compound & space group & system & theory & remark & result \\
\hline
Au2Ga2Se3S & Cm & - & r²SCAN+D3(BJ) & - & volume 25.2 Å³ per atom \\
magnesium aluminum niobium oxide Mg₂AlNbO₆ & Fm-3m & - & mBJ & - & mean electron mass 0.86 electron masses \\
Ti5Ru & Cmmm & - & PET-OMat-S (machine-learned potential) & - & energy of formation -0.25 eV per atom \\
Sn₂ZrSe₅Te & Cm & - & vdW-DF-cx & - & density of states within about 0.4 eV of the Fermi level 0.376 states/eV per atom \\
2H-vanadium disulfide & P6₃/mmc & - & r²SCAN-L & - & net moment 0.31 μB per atom \\
NiPtAu8 & P4/m & - & MACE-MPA-0 (machine-learned potential) & - & volume 17.1 Å³ per atom \\
intermetallic CaPdAg₄ & F-43m & - & r²SCAN+SOC & - & energy of formation -0.19 eV per atom \\
intermetallic CoAu & P4/nmm & - & DFT-PBEsol & - & density 15.34 g/cm³; mean distance to the nearest neighbour 2.536 Å; lattice constant a 2.743 Å; lattice constant c 7.361 Å; mean distance from the Co site to its 13 nearest neighbours 2.654 Å \\
vanadium ruthenium silicide VRu₂Si & P4/mmm & - & DFT-r2SCAN & - & energy of formation -0.55 eV per atom \\
LaAlS2 & Pmn21 & - & AM05 & doubtful & mean electron mass 0.95 electron masses \\
intermetallic Ta₂CrIr & P4/mmm & - & DFT-HSE06 & - & volume 15.2 Å³ per atom \\
Cu2ZnIn2Se2S3 & Cm & - & DFT-HSE06 & - & volume 22.5 Å³ per atom \\
ordered Na₀.₅K₀.₅H & R3m & - & MACE-MPA-0+D3(BJ) (machine-learned potential) & - & energy of formation -0.24 eV per atom \\
MnCr2SnO6 & R3 & - & r²SCAN+rVV10 & - & net moment 0.10 μB per atom \\
Ge7Si & Cm & +6.75% shear strain between [100] and [010] & r²SCAN+D3(BJ) & - & energy relative to the unstrained cell 15.17 meV/atom; shear stress 3.226 GPa \\
TaW₃CN₃ & Pmm2 & - & DFT-r2SCAN & - & volume 10.4 Å³ per atom \\